First-principles data

Compound; Symmetry; Theory; Remark; Atomic volume [Å³/atom]
Ti2Co3Cu; R-3m; r²SCAN; doubtful; 12.8